Calculated properties

r²SCAN+rVV10 run on cubic TlBH4 (F-43m) finished: volume per atom = 12.6 Å³/atom
r²SCAN run on rhombohedral LiLuS2 (R-3m) finished: enthalpy of formation = -2.09 eV/atom
r²SCANh run on triclinic Cs4Cu2PdS6 (P-1) finished: computed Eg^dir = 1.88 eV, ρ = 4.17 g cm⁻³
r²SCAN run on monoclinic CaAl (P21/m) finished: enthalpy of formation = -0.26 eV/atom
r²SCAN run on GeB5O7F3 (Cmc21) finished: ρ = 2.97 g cm⁻³, cohesive energy (E_coh) = 6.09 eV/atom
r²SCAN run on Na3SbS4 (I-43m) finished: electronic contribution to the dielectric constant = 4.48
PBEsol with the coupling to phonons run on hexagonal TaS (P-6m2) finished: Sommerfeld coefficient = 5.12 mJ/(mol K²)
PBEsol, Reuss's bound at 300 K run on half-Heusler NbFeSb finished: PBEsol Reuss bulk modulus KR at 300 K = 178 GPa